HSE06 hybrid DFT predicts that a (100)-oriented surface of dimagnesium silicide (Mg2Si) [#129] (10.3 Å slab) (remark: doubtful) has a work function of 3.8 eV. DFT-LDA predicts that a (110)-oriented surface of RuFeRhGa [#216] (8.4 Å slab) has a work function of 5.0 eV. TM predicts that a (10-10)-oriented surface of Pd2Cu7 [#162] (7.8 Å slab) has a work function of 4.4 eV. DFT (PBEsol) gives a silicon-on-gallium substitution (site 1 of 3) in a sheet of InGa3Se4 (dopant: Si, 8.33%) (remark: doubtful) a work function of 4.1 eV.